Computed values

1. amorphous InGaZnO4, H atom (of a hydroxyl; nearest O at 1.003 and 1.57 Å; its O has Ga at 1.89 Å (which has 4 O), Ga at 1.92 Å (4 O)) at interstitial H (charge -1; as a hydroxyl; nearest metals Ga at 2.3 Å, In at 2.4 Å, Ga at 2.4 Å, Ga at 2.6 Å and In at 3.0 Å): LAK on r2SCAN geometries (remark: such values missed their lab check, which had only other elements; a learned potential made the glass; metals trap two of the electrons, and in HSE06 such forms are almost never as stable as charge +1; includes a lasting rearrangement of the glass) quadrupole coupling C_Q of ²H 0.175 MHz, field-gradient asymmetry η 0.11